bilayer of H-MoSeTe (Se-Mo-Te from the bottom) on H-MoSeTe (Te-Mo-Se from the bottom) sliding from AbA BcB to AbA CaC stacking, site order: bottom to top, uppercase = anion; r2SCAN+rVV10 (remark: this method missed its lab check); width of a shear domain wall (Frenkel-Kontorova model) 3.71 nm